Computed values

Crystal & Symmetry & Case & Functional & Electron affinity (EA) [eV] \\
\hline
BaCaSi (100) surface & Pnma & d$_{slab}$ = 4.2 Å & DFT-PBEsol & 2.0 \\
YBiO3 & R-3 & (0001) surface, 9.8 Å film & DFT-HSE06 & 3.0 \\